DFT results

bare monoclinic HfO2(-111), I atom (in I3Ti; bonded to Ti, and to 2 Hf of the surface) of reacted TiI4 (split into I3Ti (on Hf and O) and I (on Hf)), coverage 0.76 per nm²; PBEsol ΔSCF on r²SCAN+rVV10 geometries (remark: its lab check passed, but had no case like this; other products may be lower); binding energy E_b of the iodine 3d5/2 level with respect to the vacuum level of the surface without adsorbates (calibrated to one measured line): 624.82 eV